Within r2SCAN ΔSCF on r2SCAN+rVV10 geometries, a C atom (in C14H17Ru; bonded to 2 H and 2 C; one of 2 alike) of the adsorbed product of the step Ru(EtCp)2 → C14H17Ru* + H* (Ru(EtCp)2 dissociates at a C-H bond of an ethyl's CH3) on clean Ru(0001) (surface concentration Γ = 0.99 nm⁻²) (remark: not checked against measurements; the product may have lower forms) is found to have an initial-state part of the C 1s shift (relative to C bonded to 2 H and 2 C in gaseous Ru(EtCp)2, after adding the adsorbate-free surface's work function) of 1.95 eV.
A C atom (in COS; bonded to O and S, and to Si of the surface) of reacted COS (inserted into a surface Si-Si bond) on Si(100)-(2×1) with the dangling bond of every dimer atom saturated by one H (surface concentration Γ = 0.85 nm⁻²) was studied in r2SCAN ΔSCF on r2SCAN+rVV10 geometries (remark: not checked against measurements; other products may be lower), where its initial-state part of the C 1s shift (relative to C bonded to O and S in gaseous COS) equals -1.16 eV.
Within r2SCAN ΔSCF, C on Si's site next to a vacancy of O in α-quartz SiO2 [P3221] (charge +2, atom: C with 3 O at 1.27 to 1.29 Å, part of the defect) (remark: such values missed their lab check; an unsure alignment) is found to have an initial-state term of ΔE_B(C 1s) (reference: C on the Si site, defect charge 0) of 1.77 eV.
Within r2SCAN ΔSCF on r2SCAN+rVV10 geometries, a C atom (bonded to 2 H, N and C; one of 2 alike) of intact adsorbed HNEt2 on clean RuAl(110) slab (surface concentration Γ = 1.00 nm⁻²) (remark: not checked against measurements) is found to have an initial-state part of the C 1s shift (relative to C bonded to 2 H, N and C in gaseous HNEt2, after adding the adsorbate-free surface's work function) of 1.82 eV.